| Compound | Symmetry | Theory | Result |
|---|---|---|---|
| Na4CdH6 | No. 9 | DFT-r2SCAN | hole effective mass along the b axis 1.8 m0; hole effective mass m_h* at 5° from the (001) normal 3.2 m0; hole band mass in a direction inclined at 5° to [100] 3.7 m0 |
| LaAgSnTe3 | No. 11 | r2SCAN+rVV10 | 4d-projected electron count per Ag site in the occupied bands 9.9; band center ε_4d − E_VBM of occupied Ag states -4.57 eV; 5d-projected electron count per La site in the occupied bands 1.9; 4f-projected electron count per La site in the occupied bands 0.2; band center ε_4f − E_VBM of occupied La states -1.64 eV; 5s-projected electron count per Sn site in the occupied bands 1.9 |